{"compound": "single W adatom on Al(111) with In in a quarter of its top layer", "method": "transition-state theory on RPBE", "remark": "not checked against measurements; the search for paths was incomplete; a lower route may have been missed; the adatom is metastable, as it's lower once it enters or rearranges the surface; a saddle lies slightly off the traced path; functionals disagree on its spin; the added element's arrangement is assumed; the prefactor is assumed, and may be tenfold off", "adatom-surface atom exchange rate per path at 25 °C [s⁻¹]": 12, "adatom-surface atom exchange rate per path at 100 °C [s⁻¹]": 3400, "adatom-surface atom exchange rate per path at 250 °C [s⁻¹]": 2.3e+06, "adatom-surface atom exchange rate per path at 400 °C [s⁻¹]": 9.1e+07}
{"compound": "individual manganese atom adsorbed on the (110) surface of copper under an equibiaxial compressive strain of 1.5%", "method": "transition-state theory on RPBE with r²SCAN+rVV10's prefactor", "remark": "not checked against measurements; the prefactor is assumed, and may be tenfold off; only a scale, as the barrier is under 3 kT", "adatom-surface atom exchange rate per path at 400 °C [s⁻¹]": 1.4e+11}